Simulation summary

Mo at an interstitial site in 4H-SiC in P6_3mc, No. 186 (4H polytype, charge +2, spin 1, about Cs symmetry, nucleus: Si with 4 C at 1.77 to 2.07 Å and 1 Mo at 2.20 Å, 2.2 Å from the atom with the most spin) was studied in r2SCAN on HSE06 geometries (remark: the ground state is unsure), where its site spin magnetisation (Voronoi-cell integration) equals 0.020 electrons. Within r2SCAN on HSE06 geometries, an As–Zr defect pair (As(Si)–Zr(Si)) in α-quartz SiO2 (charge 0, spin 1/2, about C1 symmetry, nucleus: Si with 4 O at 1.61 to 1.63 Å, 3.11 Å from the atom with the most spin) (remark: this charge is never the stable one) is found to have a site spin magnetisation (Voronoi-cell integration) of 0.009 electrons. A Na-on-Al substitution in sapphire (Al2O3) (charge +1, spin 3/2, about C3 symmetry, nucleus: Al with 6 O at 1.83 to 2.00 Å, 1.86 Å from the atom with the most spin, mean of 3 alike) was studied in PBEsol on HSE06 geometries (remark: the ground state is unsure), where its site spin magnetisation (Voronoi-cell integration) equals -0.003 electrons. Within PBEsol on HSE06 geometries, a Lu–Ti defect pair (Lu(Hf)–Ti(Hf)) in m-HfO2 (charge 0, spin 1/2, about C1 symmetry, nucleus: Ti with 7 O at 1.82 to 2.24 Å, part of the defect, 2.08 Å from the atom with the most spin) is found to have a site spin magnetisation (Voronoi-cell integration) of -0.025 electrons.